{"formula": "amorphous In-Ga mixed oxide with a molar In-to-Ga ratio of 1:1", "case": "O atom (bonded to 2 In and 1 Ga; 2.56 Å from the defect) at interstitial H (charge -1; as H on metal; nearest metals In at 1.9 Å, In at 2.0 Å, Ga at 2.6 Å, In at 2.9 Å and Ga at 3.4 Å)", "xc": "r2SCAN meta-GGA", "remark": "not checked against measurements; a learned potential made the glass; usually not the lowest form at this charge; includes a lasting rearrangement of the glass; without the cell's charged background, about 0.2 eV higher per unit of positive charge; with the core hole its sign may differ", "initial-state oxygen 1s core-electron binding energy minus its mean value in the film without defects [eV]": 0.03, "ΔEB(O 1s, initial state) with respect to the same site in the defect-free cell [eV]": -0.11}
{"formula": "amorphous InGaZnO4 with a low mass density of 5.24 g cm⁻³", "case": "O atom (bonded to 3 In and 1 Zn; 3.27 Å from the defect) at an O vacancy holding two H (charge 0; as two H on metals; the missing O was bonded to 2 In and 1 Ga; nearest metals Ga at 1.8 Å, In at 2.3 Å, In at 2.4 Å, Ga at 3.2 Å and Ga at 3.4 Å)", "xc": "r2SCAN meta-GGA", "remark": "not checked against measurements; a learned potential made the glass; with the core hole its sign may differ", "initial-state oxygen 1s core-electron binding energy minus its mean value in the film without defects [eV]": 0.67, "ΔEB(O 1s, initial state) with respect to the same site in the defect-free cell [eV]": 0.21}
{"formula": "a-InGaZnO (In:Ga:Zn = 3:1:2)", "case": "O atom (bonded to 3 In; to 3 In and 1 Zn without the defect; 3.56 Å from the defect) at interstitial H (charge +1; as a hydroxyl; nearest metals Zn at 2.2 Å, Ga at 2.5 Å, In at 2.6 Å, In at 2.9 Å and In at 2.9 Å)", "xc": "r2SCAN meta-GGA", "remark": "not checked against measurements; a learned potential made the glass; without the cell's charged background, about 0.2 eV higher per unit of positive charge; with the core hole its sign may differ", "initial-state oxygen 1s core-electron binding energy minus its mean value in the film without defects [eV]": -0.22, "ΔEB(O 1s, initial state) with respect to the same site in the defect-free cell [eV]": -0.07}
{"formula": "amorphous In-Ga-Zn oxide (In:Ga:Zn = 10:1:1)", "case": "O atom (of a hydroxyl; neighbours In at 2.29 Å (which has 6 O), In at 2.34 Å (6 O), In at 2.43 Å (6 O); H at 0.974 Å; 0.97 Å from the defect) at interstitial H (charge +1; as a hydroxyl; nearest metals In at 2.6 Å, In at 2.7 Å, In at 2.7 Å, Ga at 2.9 Å and In at 3.0 Å)", "xc": "r2SCAN meta-GGA", "remark": "not checked against measurements; a learned potential made the glass; without the cell's charged background, about 0.2 eV higher per unit of positive charge; with the core hole its sign may differ", "initial-state oxygen 1s core-electron binding energy minus its mean value in the film without defects [eV]": 0.92, "ΔEB(O 1s, initial state) with respect to the same site in the defect-free cell [eV]": 1.64}
{"formula": "a-InGaZnO (In:Ga:Zn = 2:2:1)", "case": "O atom (of a hydroxyl; neighbours Zn at 2.00 Å (which has 4 O), In at 2.18 Å (6 O); H at 0.976 Å; 0.98 Å from the defect) at interstitial H (charge +1; as a hydroxyl; nearest metals Zn at 2.4 Å, Zn at 2.4 Å, In at 2.7 Å, In at 3.4 Å and Ga at 3.5 Å)", "xc": "r2SCAN meta-GGA", "remark": "not checked against measurements; a learned potential made the glass; without the cell's charged background, about 0.2 eV higher per unit of positive charge; with the core hole its sign may differ", "initial-state oxygen 1s core-electron binding energy minus its mean value in the film without defects [eV]": 0.47, "ΔEB(O 1s, initial state) with respect to the same site in the defect-free cell [eV]": 1.09}
{"formula": "amorphous In-Ga oxide (In:Ga = 3:1)", "case": "O atom (bonded to 3 In; 3.36 Å from the defect) at interstitial H (charge -1; as H on metal; nearest metals In at 1.9 Å, In at 2.0 Å, In at 3.2 Å, In at 3.4 Å and In at 3.5 Å)", "xc": "r2SCAN meta-GGA", "remark": "not checked against measurements; a learned potential made the glass; usually not the lowest form at this charge; without the cell's charged background, about 0.2 eV higher per unit of positive charge; with the core hole its sign may differ", "initial-state oxygen 1s core-electron binding energy minus its mean value in the film without defects [eV]": -0.23, "ΔEB(O 1s, initial state) with respect to the same site in the defect-free cell [eV]": -0.02}
{"formula": "amorphous In-Zn mixed oxide with a molar In-to-Zn ratio of 1:1", "case": "O atom (bonded to 4 In; 3.18 Å from the defect) at interstitial H (charge +1; as a hydroxyl; nearest metals In at 2.6 Å, Zn at 2.6 Å, In at 2.7 Å, In at 2.9 Å and In at 3.0 Å)", "xc": "r2SCAN meta-GGA", "remark": "not checked against measurements; a learned potential made the glass; includes a lasting rearrangement of the glass; without the cell's charged background, about 0.2 eV higher per unit of positive charge; with the core hole its sign may differ", "initial-state oxygen 1s core-electron binding energy minus its mean value in the film without defects [eV]": 0.11, "ΔEB(O 1s, initial state) with respect to the same site in the defect-free cell [eV]": 0.14}
{"formula": "a-InGaZnO (In:Ga:Zn = 1:3:2)", "case": "O atom (bonded to 1 In and 3 Zn; 3.24 Å from the defect) at interstitial H (charge -1; as a hydroxyl; nearest metals Ga at 2.4 Å, Zn at 2.6 Å, In at 3.0 Å, Ga at 3.1 Å and Zn at 3.3 Å)", "xc": "r2SCAN meta-GGA", "remark": "not checked against measurements; a learned potential made the glass; metals trap two of the electrons, and in HSE06 such forms are almost never as stable as charge +1; includes a lasting rearrangement of the glass; without the cell's charged background, about 0.2 eV higher per unit of positive charge; with the core hole its sign may differ", "initial-state oxygen 1s core-electron binding energy minus its mean value in the film without defects [eV]": -0.33, "ΔEB(O 1s, initial state) with respect to the same site in the defect-free cell [eV]": -0.24}
{"formula": "a-InGaZnO (In:Ga:Zn = 4:2:3)", "case": "O atom (of a hydroxyl; neighbours Ga at 1.87 Å (which has 4 O), Zn at 1.96 Å (4 O); H at 0.999 Å; 1.0 Å from the defect) at interstitial H (charge -1; as a hydroxyl; nearest metals Ga at 2.4 Å, Zn at 2.6 Å, Zn at 2.8 Å, In at 2.9 Å and Ga at 3.0 Å)", "xc": "r2SCAN meta-GGA", "remark": "not checked against measurements; a learned potential made the glass; metals trap two of the electrons, and in HSE06 such forms are almost never as stable as charge +1; without the cell's charged background, about 0.2 eV higher per unit of positive charge; with the core hole its sign may differ", "initial-state oxygen 1s core-electron binding energy minus its mean value in the film without defects [eV]": 1.11, "ΔEB(O 1s, initial state) with respect to the same site in the defect-free cell [eV]": 1.53}
{"formula": "amorphous Ga-Zn mixed oxide with a molar Ga-to-Zn ratio of 1:1", "case": "O atom (bonded to 3 Ga and 1 Zn; to 2 Ga and 1 Zn without the defect; 2.72 Å from the defect) at an O vacancy holding one H (charge -1; as H on metal; the missing O was bonded to 2 Ga and 2 Zn; nearest metals Zn at 1.9 Å, Ga at 2.1 Å, Ga at 2.1 Å, Zn at 2.2 Å and Zn at 3.2 Å)", "xc": "r2SCAN meta-GGA", "remark": "not checked against measurements; a learned potential made the glass; metals trap two of the electrons, and in HSE06 such forms are almost never as stable as charge +1; without the cell's charged background, about 0.2 eV higher per unit of positive charge; with the core hole its sign may differ", "initial-state oxygen 1s core-electron binding energy minus its mean value in the film without defects [eV]": 0.42, "ΔEB(O 1s, initial state) with respect to the same site in the defect-free cell [eV]": 0.34}
{"formula": "a-InGaZnO (In:Ga:Zn = 4:1:1)", "case": "O atom (bonded to 3 In and 1 Zn; 3.42 Å from the defect) at an O vacancy holding one H (charge -1; as H on metal; the missing O was bonded to 3 In and 1 Zn; nearest metals Ga at 1.7 Å, In at 1.7 Å, In at 2.5 Å, In at 2.9 Å and Zn at 3.2 Å)", "xc": "r2SCAN meta-GGA", "remark": "not checked against measurements; a learned potential made the glass; metals trap two of the electrons, and in HSE06 such forms are almost never as stable as charge +1; without the cell's charged background, about 0.2 eV higher per unit of positive charge; with the core hole its sign may differ", "initial-state oxygen 1s core-electron binding energy minus its mean value in the film without defects [eV]": -0.50, "ΔEB(O 1s, initial state) with respect to the same site in the defect-free cell [eV]": -0.10}
{"formula": "amorphous In2O3", "case": "O atom (bonded to 3 In; 2.82 Å from the defect) at an O vacancy holding one H (charge +1; as H on metal; the missing O was bonded to 3 In; nearest metals In at 2.3 Å, In at 2.7 Å, In at 2.8 Å, In at 2.8 Å and In at 3.6 Å)", "xc": "r2SCAN meta-GGA", "remark": "not checked against measurements; a learned potential made the glass; without the cell's charged background, about 0.2 eV higher per unit of positive charge; with the core hole its sign may differ", "initial-state oxygen 1s core-electron binding energy minus its mean value in the film without defects [eV]": -0.58, "ΔEB(O 1s, initial state) with respect to the same site in the defect-free cell [eV]": 0.17}